DFT results

## Ta₄Pd₃Te₁₆ in C2/m, no. 12, structure optimized with r2SCAN, axes chosen so that a > c > b
r2SCAN + SOC + Boltzmann transport with a constant mean free path results
remark: not checked against measurements; without dispersion, so weakly bound layers or chains may lie too far apart
three-axis average of the transverse orbital MR at a field-mean free path product of 100 T nm: 1.7 %
three-axis average of the transverse orbital MR at a field-mean free path product of 1000 T nm: 57 %
orbital Δρ/ρ (B ∥ I, three-axis average, Bℓ = 100 T nm): 1.2 %
orbital Δρ/ρ (B ∥ I, three-axis average, Bℓ = 1000 T nm): 39 %